Ba2Zn3Sb2O2 (space group I4/mmm) / r²SCAN / E_f: -1.3 eV atom⁻¹
Co7Sb2O12 (space group C2, monoclinic) / r²SCAN+U / E_f: -1.4 eV atom⁻¹